Simulation summary

Ba2HfS2Se2 (I4/mmm), (001) biaxial strain, ε = -1.2%
functional: GLLB-SC
calculated Eg^dir: 1.636 eV